{"compound": "Bi4SeS3Cl4", "space_group": "Pm", "method": "vdW-DF-C09", "hole effective mass (harmonic mean over directions) [m_e]": 0.646}
{"compound": "RbCl", "space_group": "R3m", "system": "S substituting for Cl (site 2 of 2), 12.5% S", "method": "CAM-B3LYP", "calculated occupied-unoccupied gap [eV]": 5.182, "net magnetic moment of the simulation cell (spin only) [μ_B]": 1}